Simulation summary

Q: What does PET-OMat-S+D3(BJ) (machine-learned potential) give for ordered BiSbS0.5Te2.5 (P2/m)?
A: The bulk modulus B0 is 39 GPa.

Task: estimate the HISS result for the (101) surface plane of Tl2MnCl2Br4 (I4/mmm) (thickness t = 17.1 Å).
Answer: VBM depth below vacuum 7.63 eV

Q: What does SOGGA give for Te substituting for Cl (2-fold site) in a sheet of PuCl3 (1 in 24)?
A: The maximum site-projected spin moment is 4.995 μB.

Q: What does DFT-PBEsol give for ZrTi2MoN2 (P2/m)?
A: The near-Fermi-level density of states (DOS, window half-width ≈ 0.4 eV) is 0.505 states/eV per atom.

Task: estimate the DFT-r2SCAN result for the (010) surface plane of MnSbSe2Br (Pnma) (thickness t = 7.9 Å) (remark: not the ground state).
Answer: electron affinity (EA) 4.12 eV

Task: estimate the r2SCAN+SOC result for S incorporated on the N sublattice (SN) in Nb2CN (Cmc2_1) (1-in-8 replacement) (remark: doubtful: it includes the strain energy of another functional's geometry).
Answer: substitution energy E_sub 0.88 eV

Q: What does DFT (LDA) give for Ge incorporated on the Ga sublattice (GeGa) in AgCd2GaSe4 (I-42m) (1-in-5 replacement) (remark: doubtful: the moment doesn't fit the electron count, so bands are partly filled on this k-mesh)?
A: The total magnetic moment per cell is 0.696 μB and the maximum site-projected spin moment is 0.109 μB.

Task: estimate the vdW-DF3-opt1 result for Cd incorporated on the Si sublattice (CdSi) in ThSi2-type YSi2 (1-in-20 replacement) (remark: doubtful: it includes the strain energy of another functional's geometry).
Answer: substitution energy E_sub 0.12 eV

Q: What does DFT-HSE06 give for N incorporated on the O sublattice (NO) in MoOCl3 (C2) (1-in-6 replacement) (remark: doubtful: it includes the strain energy of another functional's geometry)?
A: The substitution energy E_sub is 2.88 eV.

Task: estimate the DFT-r2SCAN result for a neutral Ga antisite on the Se site (GaSe) in ordered In0.8Ga0.2Te0.6Se0.4 (C2/m) (30-atom supercell, referenced to the pure elements).
Answer: formation enthalpy 0.70 eV

Task: estimate the r2SCAN+rVV10 result for Ir2CoGe4 (C2/m).
Answer: near-Fermi-level density of states (DOS, window half-width ≈ 0.2 eV) 0.428 states/eV per atom

Task: estimate the DFT-PBEsol result for a slab cut parallel to the (110) plane of Ta3In (roughly 7 Å in thickness, outermost In sites occupied by Cd).
Answer: average nearest-neighbor distance ⟨dNN⟩ 2.782 Å, thickness between the outermost atoms 5.236 Å and distance from a substituted site to the nearest host atom in the film 3.012 Å

Task: estimate the DFT-r2SCAN result for HgAs2 (I4_122).
Answer: V/N 26.1 Å³ per atom

Task: estimate the SCAN result for the neutral Hg vacancy (VHg) (site 1 of 2) in ordered Cd0.25Hg0.75Te (I-42m) (32 atoms/cell).
Answer: calculated E_gap (HOMO-LUMO) 0.000 eV

Task: estimate the r2SCAN+SOC result for a neutral As antisite on the Ge site (AsGe) (site 1 of 2) in La8Ge5As (I-4) (28 atoms/cell).
Answer: near-Fermi-level density of states (DOS, window half-width ≈ 0.4 eV) 0.677 states/eV per atom

Q: What does DFT-r2SCAN give for Sn incorporated on the Ga sublattice (SnGa) (10-fold site) in Sc3Cu2Ga3 (Cmcm) (1-in-18 replacement)?
A: The unit-cell parameter a is 4.126 Å, the unit cell dimension b is 9.909 Å, the cell length c is 13.66 Å, the average distance from the impurity site to the 10 nearest atoms is 2.861 Å and the change in cell volume per atom is 0.989 %.

Task: estimate the PBEsol+D3 result for a free-standing 2D crystal of BiInTe3 (P2_1/m) (2-layer-thick film).
Answer: electron affinity (EA) 4.79 eV

Task: estimate the DFT-r2SCAN result for the (11-20) surface plane of HfZrCTe (P-3m1) (thickness t = 5.2 Å).
Answer: vacuum work function 3.91 eV

Task: estimate the DFT-HSE06 result for Mo incorporated on the W sublattice (MoW) (next to 6 Te) in ordered WS0.5Te1.5 (P-3m1) (1-in-12 replacement).
Answer: calculated width of the largest electronic gap close to EF 0.417 eV and calculated E_gap (HOMO-LUMO) 0.417 eV

Q: What does DFT-HSE06 give for the (001) surface of VB3 (C2/m) (11.0 Å film)?
A: The calculated band gap is 0.00 eV.

Q: What does HSE12 give for the neutral Sn vacancy (VSn) (8-fold site) in HfSn2SiO8 (I-4m2) (48 atoms/cell)?
A: The calculated E_gap (HOMO-LUMO) is 2.738 eV, the total magnetic moment per cell is 4 μB and the maximum site-projected spin moment is 0.434 μB.

Q: What does HISS give for the (110) surface of HfTiAuCu (P4mm) (9.3 Å film)?
A: The near-Fermi-level density of states (DOS, window half-width ≈ 0.2 eV) is 0.485 states/eV per atom.

Q: What does r2SCAN+SOC give for Ba2YPdO6 (Fm-3m) (remark: doubtful: the average over energy may be far from the value at the Fermi level itself, and can even change the other way)?
A: The near-Fermi-level density of states (DOS, window half-width ≈ 0.4 eV) is 0.766 states/eV per atom.

Task: estimate the DFT-PBEsol result for the (110) surface of SrScAgSeTe2 (Cmcm) (8.1 Å film).
Answer: VBM depth below vacuum 4.84 eV

Q: What does DFT-HSE06 give for the (100) surface of LaNi2GeN (Cmcm) (5.5 Å film)?
A: The near-Fermi-level density of states (DOS, window half-width ≈ 0.2 eV) is 0.256 states/eV per atom.

Task: estimate the DFT-PBEsol result for Sr5Ga2Bi (Fmmm).
Answer: near-Fermi-level density of states (DOS, window half-width ≈ 0.4 eV) 0.834 states/eV per atom

Task: estimate the HSEsol result for the (100) surface of Y2Ge3N4O3 (P-421m) (7.8 Å film).
Answer: electron affinity (EA) 3.27 eV

Task: estimate the MS1 result for a free-standing 2D crystal of Y2CI2 (P-3m1) (2-layer-thick film).
Answer: electron affinity (EA) 4.44 eV

Q: What does DFT-PBEsol give for the neutral Si vacancy (VSi) in ordered Ba0.5Ca0.5GaSi (P6_3/mmc) (36-atom supercell, referenced to the pure elements)?
A: The formation enthalpy is 1.62 eV.

Q: What does N12 give for the (110) surface plane of Y8IrZn2 (C2/m) (thickness t = 14.5 Å)?
A: The vacuum work function is 2.80 eV.

Task: estimate the BEEF-vdW result for IrNiCu4 (P4/mmm).
Answer: near-Fermi-level density of states (DOS, window half-width ≈ 0.2 eV) 0.767 states/eV per atom

Task: estimate the OFR2 result for Bi3SbSeTe5 (Imm2) (remark: doubtful: it includes the strain energy of another functional's geometry).
Answer: formation energy per atom -0.06 eV/atom